Na2ZrBr6 [R-3] | HSE06 | theoretical least direct gap: 3.89 eV | theoretical band gap with spin-orbit coupling: 3.72 eV | theoretical least direct gap with spin-orbit coupling: 3.76 eV
Pd6Ag5Bi [Cmmm] | r2SCAN | field gradient Vzz (Bi): -19.7 ×10²¹ V/m² | field gradient's asymmetry (Bi): 0.03 | quadrupole coupling size (Bi): 201 MHz | highest NQR line (Bi): 33.5 MHz
CaCu6Ga2 [P4/mmm] | r2SCAN | width of hyperbolic range: 0.00 eV | mean interband ε2 from 800 to 2500 nm: 42
LaAuSe [P4/nmm] | r2SCAN+rVV10 | colour CIELAB (L*): 60 | colour CIELAB (a*): 4 | colour CIELAB (b*): -5 | colour CIELAB (C*): 6